Calculated properties

formula, space group, case, theory, remark, result
reaction MoH2(cyclo[CCHCHCHCH])(Cp)* → MoH2(Cp)* + cyclo[CCHCHCHCH]* on Mo(111), -, -, harmonic transition-state theory on RPBE//rev-vdW-DF2, "an adsorbate's ring lies on the surface, and has nearly left its metal", log10 of the forward rate constant in s⁻¹ at 200 °C 7.7; log10 of the forward rate constant in s⁻¹ at 300 °C 8.6; log10 of the forward rate constant in s⁻¹ at 400 °C 9.3
cubic Y2O3, Ia-3, "Hf on Y's site next to N on O's site, charge 0, on the Y site with 6 O at 2.25 to 2.33 Å, atom: Hf with 1 N at 2.03 Å and 5 O at 2.12 to 2.24 Å, part of the defect", r²SCAN ΔSCF, "such values missed their lab check, which had only other elements; the frozen core may make Hf's shifts 10 to 20% too large", ΔE_B(Hf 4f) relative to Hf_Y (q = +1) -0.96 eV; initial-state Hf 4f binding-energy shift with respect to the Hf_Y defect with charge +1 -0.79 eV; core-hole screening contribution to the Hf 4f binding-energy shift with respect to substitutional Hf_Y with charge +1 -0.17 eV
uncovered Cu(111) surface, -, "reaction SiH2* → SiH* + H* (further dissociation; following SiH4 → SiH3* + H* and then SiH3* → SiH2* + H*; the grafted Si is bonded to three Cu of the surface), 0.88 nm² supercell", rev-vdW-DF2//r²SCAN+rVV10, not checked against measurements, "reaction energy 0.00 eV; reaction energy to the product, at the best site found -0.08 eV"
gaseous CuCp(PF3), -, name: (cyclopentadienyl)(trifluorophosphine)copper, G0W0@ωB97X-D3(BJ)//ωB97X-D3(BJ), not checked against measurements, "electron binding energy of occupied level 19, numbered downward from the highest with degenerate levels taken together 38.7 eV; electron binding energy of occupied level 20, numbered downward from the highest with degenerate levels taken together 40.2 eV"
β-Ga2O3, "C2/m, monoclinic", "O-In pair (O_i–In_Ga), most stable geometry for each charge state", r2SCAN meta-GGA, the pair may not be bound; not checked against measurements, "V_rel (q = +1, E_F = VBM) 16.0 Å^3; trace of the relaxation volume tensor for q = +1, E_F at the CBM 23.2 Å^3"
amorphous GeSe, -, "reaction Ge-Ge + H2 → Ge-H + H-Ge of one molecule with one Ge-Ge bond, at one 2.5 Å bond picked for a low product, with the attacked Ge bonded to 3 Se and 1 Ge, and the leaving Ge to 4 Ge at angles of 82°, 107° and 112° to the bond", r²SCAN+rVV10, this method missed its lab check on reaction energies; a learned potential made the glass, "net reaction energy E_rxn (reference: molecule in vacuum and empty glass matrix, negative values favorable) 0.21 eV"
wurtzite AlN, "P6_3mc, hexagonal", "Zr-Si pair (Zr_Al–Si_Al), charge 0, spin 1, about C1 symmetry, nucleus: Al with 4 N at 1.84 to 1.91 Å, 3.19 Å from the atom with the most spin", HSE06 hybrid DFT, the isotropic part lacks core polarization, ²⁷Al isotropic hyperfine coupling constant 6.10 MHz; b(²⁷Al) = (A_∥ − A_iso)/2 0.47 MHz
zinc-blende SiC, -, "S substituting for C (S_C), q = +1, S = 1/2, n_def = 1 × 10²⁰ cm⁻³, no scattering by free electrons or holes", r²SCAN + T-matrix and Boltzmann transport, this method missed its lab check on dopants that give free carriers; the defect's scattering is probably a little low; leaves out scattering by the defect's spin or reorientation; may not be converged in the phonon mesh; sensitive to a small gap between the defect's levels, relative decrease in lattice thermal conductivity κ_L at 300 K 40 %; Δ(1/κ) at 300 K 1.3 m K/kW
the reaction CH3OH* → CH3O* + H* on Rh(211) precovered with 1.7 (MeCp) per nm², -, 1.78 nm² cell, RPBE//rev-vdW-DF2, not checked against measurements; the layer has a lower arrangement that the search missed, "reaction energy E_rxn, non-interacting separate adsorbates -0.44 eV"
SiO2(101) surface (α-cristobalite) bearing 4.9 OH/nm² as single silanols, -, "reaction O-VO(OiPr)2* + H2O → O-VO(OH)(OiPr)* + iPrOH (co-reactant's ligand exchange; following O-H* + VO(OiPr)3 → O-VO(OiPr)2* + iPrOH; the grafted V is bonded to one O of the surface), 1.63 nm² supercell", transition-state theory on r²SCAN+rVV10, this method missed its lab check on barriers; the products lie above the transition state; the reference surface relaxed to a lower form, "log₁₀ of the first-order rate constant for reaction from the adsorbed state, in s⁻¹, at 300 °C 6.7; log₁₀ of the first-order rate constant for reaction from the adsorbed state, in s⁻¹, at 400 °C 7.4"
amorphous In-Ga-Zn oxide (In:Ga:Zn = 2:1:3), -, "O atom (bonded to 2 In and 2 Zn; 3.93 Å from the defect) at interstitial H (charge +1; as a hydroxyl; nearest metals Zn at 2.4 Å, In at 2.7 Å, In at 2.7 Å, Zn at 2.9 Å and Zn at 3.0 Å)", r2SCAN meta-GGA, "not checked against measurements; a learned potential made the glass; without the cell's charged background, about 0.2 eV higher per unit of positive charge; with the core hole its sign may differ", "O 1s binding energy shift in the initial-state approximation, relative to the O mean in the pristine film 0.18 eV; initial-state O 1s core-level binding energy shift relative to the same atom in the defect-free structure 0.37 eV"
"OH adsorbed on the Al/Cu-terminated (001) surface of η2-CuAl, indexed with b < c < a", -, -, RPBE//rev-vdW-DF2, the same calculation in rev-vdW-DF2 missed its lab check, "E_f (vs. H2O(g), H2(g)) -1.07 eV"